formula; functional; remark; energy of the quartet relative to the doublet [kJ/mol]
gaseous Ir(CH3S)F5; r2SCAN-D4//ωB97X-D3(BJ); "spin-contaminated; a ground state's spin is unsure; strong spin-orbit coupling is left out"; -22.7